Simulation summary

* Mo10Si5P (C2, monoclinic), neutral V_Si (next to 8 Mo and 2 P), 32-atom cell, chemical potentials of the pure elements: DFT-PBEsol ΔEf 1.63 eV
* ZrTa2Al4 intermetallic (I4/mmm, tetragonal), neutral Zr_Al, 28-atom cell, chemical potentials of the pure elements: MACE-MPA-0 (machine-learned potential) ΔEf 1.27 eV